CuGdO₄Y (Cmcm) by MACE-MPA-0 (machine-learned potential) => lowest optical phonon at the zone centre (negative if imaginary) -133.2 cm⁻¹
In₂SSe (P6̄m2) by PBE+D3(BJ) => lowest optical phonon at the zone centre (negative if imaginary) 19.48 cm⁻¹
Na₆SeSi (P6̄m2) by MACE-MPA-0 (machine-learned potential) => lowest optical phonon at the zone centre (negative if imaginary) 57.24 cm⁻¹
vacancy-ordered double perovskite Cl₆Cs₂Te, +1% biaxial strain in the (001) plane by DFT-PBEsol => lowest optical phonon at the zone centre (negative if imaginary) 39.20 cm⁻¹, mean electronic relative permittivity 3.362, long-wavelength refractive index (mean over directions) 1.834, birefringence (extraordinary less ordinary index) 0.001
cubic CTa, -2.4% biaxial strain in the (001) plane by PET-OMAD-S (machine-learned potential) => lowest optical phonon at the zone centre (negative if imaginary) 517.4 cm⁻¹
4H-Ge, -4.5% biaxial strain in the (0001) plane, other dimensions held by Tersoff (force field) => lowest optical phonon at the zone centre (negative if imaginary) 80.60 cm⁻¹
AsBrZn₂ (R3m), +1.5% shear strain between [0001] and [1-100] by optB88-vdW => lowest optical phonon at the zone centre (negative if imaginary) 49.45 cm⁻¹
BrCdI, 2D form, +1.6% biaxial strain in its plane by DFT-PBEsol => lowest optical phonon at the zone centre (negative if imaginary) 60.99 cm⁻¹